Simulation summary

| Crystal | System | Theory | Remark | Result |
|---|---|---|---|---|
| first intermediate in the aqueous cleavage of the Si-B bond of SiF3-BH3⁻ (a cluster model of boron-doped silicon) by HF2⁻ | 3 further explicit waters, etchant at 1 mol/L, associative path; at this point: adduct | B3LYP-D4/C-PCM | continuum solvation is poor at so high a charge | distance between the central Si and the leaving B 1.999 Å |
| first transition state in the aqueous cleavage of the Si-B bond of SiF3-BH3⁻ (a cluster model of boron-doped silicon) by HF | 3 further explicit waters, etchant at 1 mol/L, associative path; at this point: Si-F forms and H transfer | B3LYP-D4/C-PCM | - | distance between the central Si and the leaving B 1.987 Å; imag. freq. (abs. value) 150 cm⁻¹; d(Si–F) of the forming bond 2.078 Å; entering group–reaction centre–leaving group angle 93 ° |